[DFT (PBEsol)] CdAgLi2, (100) slab, t_film ≈ 11 Å, surface ∥ parent {110}_cubic, outermost Ag → Au: avg. NN distance rNN = 2.720 Å, thickness between the outermost atoms = 9.299 Å, dNN between a substituted site and the rest of the film = 2.614 Å
[DFT (PBE)] TiSi2, (001) slab, about 9 Å thick, with tantalum in place of the outermost titanium: avg. NN distance rNN = 2.556 Å, thickness between the outermost atoms = 6.624 Å, dNN between a substituted site and the rest of the film = 2.539 Å
[DFT (LDA)] Zn3MgO4(11-20) surface (P3m1), film 6.4 angstroms in thickness: avg. NN distance rNN = 1.885 Å, z_max − z_min of the slab's atomic positions = 4.876 Å, shortest interatomic contact = 1.839 Å
[DFT (PBEsol)] ZnNaSb, (100) slab, about 11 Å thick, with lithium in place of the outermost sodium: avg. NN distance rNN = 2.781 Å, thickness between the outermost atoms = 9.036 Å, dNN between a substituted site and the rest of the film = 2.870 Å
[DFT (PBEsol)] Nb2Ta2C3(11-20) surface (R3m), film 7.8 angstroms in thickness: avg. NN distance rNN = 2.100 Å, z_max − z_min of the slab's atomic positions = 6.212 Å, shortest interatomic contact = 2.010 Å
[DFT (PBEsol)] scheelite VLuO4(001) surface, film 5.5 angstroms in thickness: avg. NN distance rNN = 1.794 Å, z_max − z_min of the slab's atomic positions = 4.516 Å, shortest interatomic contact = 1.691 Å
[DFT (LDA)] Na2S(110) surface (Fm-3m), film 20.3 angstroms in thickness: avg. NN distance rNN = 2.737 Å, z_max − z_min of the slab's atomic positions = 17.98 Å, shortest interatomic contact = 2.692 Å
[DFT (PBE)] PtPdSi2 (Pmc21), (010) surface, 6.1 Å film: avg. NN distance rNN = 2.389 Å, z_max − z_min of the slab's atomic positions = 4.777 Å, shortest interatomic contact = 2.356 Å